Simulation summary

r²SCAN run on HoSnGe in Cmcm, (010) surface finished: surface formation energy = 1.0 J m-2
r²SCAN run on TiScMnO4(001) surface in Imma finished: surface formation energy = 1.2 J m-2
r²SCAN run on Cu2NiCa2(010) surface in Cmcm, spin polarization neglected finished: surface formation energy = 0.5 J m-2
r²SCAN run on CaZnF4 in I41/a, (101) surface (remark: perhaps lowered by a distortion) finished: surface formation energy = 0.7 J m-2
r2SCAN+rVV10 run on NiScNd(010) surface in Pnma, spin polarization neglected finished: surface formation energy = 1.4 J m-2
r²SCAN run on MnMo2Si2(100) surface in P4/mbm finished: surface formation energy = 2.2 J m-2
r²SCAN run on Bi2Sn12HgPt2Ir11(0001) surface in R-3m finished: surface formation energy = 0.3 J m-2
r²SCAN run on MnP-type SnPd(101) surface finished: surface formation energy = 1.1 J m-2
r²SCAN run on TaK3O4(010) surface in Pmn2_1 finished: surface formation energy = 0.3 J m-2
r²SCAN run on Cu2Pt3Li2(100) surface in Ibam finished: surface formation energy = 1.2 J m-2
r²SCAN run on CuAg2PO4(101) surface in P1 finished: surface formation energy = 0.5 J m-2
r²SCAN run on Rh3FeMn2(11-20) surface in P-3m1 finished: surface formation energy = 2.2 J m-2